At the DFT-LDA level, Ge<sub>2</sub>SiP<sub>3</sub> (space group Cm, no. 8) (remark: doubtful: the gap is so narrow that the bands may be inverted) shows a directionally averaged hole effective mass (harmonic mean) of 0.235 m_e.